{"compound": "PrGaTe2", "space_group": "P21/m", "method": "r2SCAN+rVV10", "E_form [eV per atom]": -1.18}
{"compound": "Ta3Mo5", "space_group": "P4/mmm", "method": "DFT (r2SCAN)", "E_form [eV per atom]": -0.20}
{"compound": "CoIn3", "space_group": "P42/mnm", "method": "revTPSS", "E_form [eV per atom]": -0.04}
{"compound": "Bi2Ge3Te6", "space_group": "R3m", "experiment": "Bi2Ge3Te6 (R-3m): formation enthalpy -234 kJ/mol", "method": "r2SCAN+rVV10", "E_form [eV per atom]": -0.11}